DFT results

Q: What does HSE06 give for the (001) surface plane of Rh6Zn5B (space group Immm) (12.2 Å film)?
A: The work function φ is 4.58 eV.

Q: What does HSE06 give for Pd_Nb in NbAu2 (space group P6/mmm) (1 in 9)?
A: The N(E) within ~0.4 eV of EF is 0.313 states/eV per atom.

Q: What does r2SCAN give for FeCo3 (space group I4/mmm)?
A: The c13 is 182.4 GPa, the c33 is 226.4 GPa, the c44 is 131.7 GPa, the largest on-site spin moment is 2.904 μ_B, the Voigt-Reuss-Hill Poisson ratio ν_VRH is 0.350 and the polycrystalline longitudinal elastic wave velocity vl is 5.754 km/s.

Q: What does LDA give for Ni7As2Te (space group I4/mmm) (remark: doubtful: it includes the strain energy of another functional's geometry)?
A: The E_form is -0.10 eV/atom.

Q: What does PET-OMat-S (machine-learned potential) give for Ag_Ru (14-fold site) in NbRu2RhAl2 (space group P4mm) (1 in 8)?
A: The substitution energy E_sub is 1.61 eV.

Task: estimate the MS-B86bl result for the (010) surface plane of Mg2Cd3S2Se3 (space group Cm) (8.4 Å film) (remark: doubtful: it includes the strain energy of another functional's geometry).
Answer: surface formation energy 0.32 J m⁻²

Q: What does HSE12 give for LaPbO2Cl (space group P2_1/m)?
A: The calculated energy gap is 4.56 eV.

Q: What does MS1 give for HfZr2V2N5 (space group R-3m) (remark: not the ground state; doubtful)?
A: The N(E) within ~0.4 eV of EF is 0.548 states/eV per atom.

Task: estimate the TM result for V_C× (next to 2 C) in YC2 (space group C2/m) (24-atom cell).
Answer: N(E) within ~0.4 eV of EF 0.180 states/eV per atom

Task: estimate the PET-OMat-S (machine-learned potential) result for Sr4AgPtPd6Al8 (space group I-42m).
Answer: average volume per atom 20.7 Å³ per atom

Q: What does r2SCAN give for Cs2Rb2Ag3AuS2Se2 (space group P1)?
A: The average volume per atom is 37.2 Å³ per atom.

Q: What does PBEsol give for the (100) surface plane of LaTiGe (space group P4/nmm) (10.3 Å film)?
A: The magnetic moment is 0.12 μB per atom.

Q: What does HISS give for a neutral Cr vacancy in Zr3Cr2N5 (space group C2/m) (30-atom cell)?
A: The total magnetization of the cell is 11.29 μ_B and the largest on-site spin moment is 2.600 μ_B.

Q: What does r2SCAN give for BaN3Cl (space group P2_1/m)?
A: The median of the energy distribution of optical transitions is 8.553 eV.

Q: What does r2SCAN+rVV10 give for the (001) surface of MnO2 (space group Fd-3m) (8.0 Å film) (remark: not the ground state)?
A: The ionization potential (IP) is 6.33 eV.

Task: estimate the PET-OMat-S (machine-learned potential) result for RuNi2Cu (space group R3m).
Answer: G_VRH 89.63 GPa, polycrystalline Young's modulus (Hill) 234.2 GPa, c11 357.5 GPa, c12 145.2 GPa, c13 120.5 GPa and c33 331.6 GPa

Q: What does HSE06 give for Y6CoBr10 (space group P-1)?
A: The unit cell dimension a is 7.316 Å, the b-axis length is 9.002 Å, the unit-cell edge length c is 9.195 Å, the crystal density is 4.227 g cm⁻³, the average nearest-neighbor distance ⟨dNN⟩ is 2.769 Å and the shortest interatomic distance d_min is 2.523 Å.

Task: estimate the HISS result for InAl2As3 (space group Pmn2_1).
Answer: calculated smallest direct gap 1.957 eV and reciprocal of the direction-averaged inverse hole effective mass 0.346 m₀

Q: What does r2SCAN give for Ti3Ru4Al (space group Pmmm)?
A: The crystal density is 8.451 g cm⁻³, the average nearest-neighbor distance ⟨dNN⟩ is 2.616 Å, the unit cell dimension a is 3.057 Å, the b-axis length is 4.290 Å, the unit-cell edge length c is 8.613 Å and the mean bond length at the Ti site for 8-fold coordination is 2.636 Å.

Q: What does HSE06 give for La4PtPd3 (space group Pmm2)?
A: The N(E) within ~0.4 eV of EF is 0.614 states/eV per atom.

Q: What does sX-LDA give for the (11-20) surface plane of B2PSb (space group R3m) (3.5 Å film)?
A: The calculated smallest direct gap is 1.716 eV.

Task: estimate the r2SCAN result for V_Si× (site 2 of 4) in SnSi4C (space group Imm2) (30-atom cell, from the pure elements).
Answer: defect formation energy 0.01 eV

Task: estimate the r2SCAN+D3(BJ)+SOC result for the (110) surface of Zr2Ta2Rh (space group I4/mmm) (7.0 Å film).
Answer: work function φ 4.20 eV

Q: What does r2SCAN give for Se_Te in Zr3Te (space group P4/mmm) (1 in 8)?
A: The N(E) within ~0.4 eV of EF is 0.832 states/eV per atom.

Q: What does RS-DDH give for Rb5NaO2Te (space group P4/mmm)?
A: The calculated widest DOS gap near the Fermi level EF is 2.641 eV and the calculated HOMO-LUMO energy gap ΔEHL is 2.641 eV.

Q: What does r2SCAN give for BaCu2GeSe4 (space group P3_121)?
A: The E_form is -0.85 eV/atom.

Q: What does r2SCAN give for a neutral Zr-on-Co antisite (site 1 of 4) in Zr3Co8Ni (space group Cm) (36-atom cell)?
A: The N(E) within ~0.4 eV of EF is 0.935 states/eV per atom, the spin polarisation near the Fermi level is -41.70 %, the total magnetization of the cell is 27.06 μ_B and the largest on-site spin moment is 1.671 μ_B.

Q: What does HSE06 give for the (010) surface plane of LiSbS (space group P2_1/m) (15.2 Å film) (remark: doubtful: the cells may differ in a second way, such as a distortion that only some of them made, so their differences needn't come from the stated change)?
A: The surface formation energy is 0.47 J m⁻².

Task: estimate the SOGGA11 result for Fe4NiInGa (space group Cm).
Answer: magnetic moment 1.20 μB per atom

Q: What does HSE06 give for the (100) surface plane of NiCu (space group Pnma) (10.5 Å film) (remark: doubtful)?
A: The magnetic moment is 0.42 μB per atom.

Q: What does PBEsol give for CdHg3Mg4S2Se6 (space group Cm)?
A: The E_form is -0.76 eV/atom.

Q: What does r2SCAN give for the (001) surface of Ba3Cu2Si4 (space group C2/m) (8.7 Å film)?
A: The average nearest-neighbor distance ⟨dNN⟩ is 2.669 Å, the extent of the slab's atomic coordinates along the surface normal is 6.327 Å and the shortest interatomic distance d_min is 2.314 Å.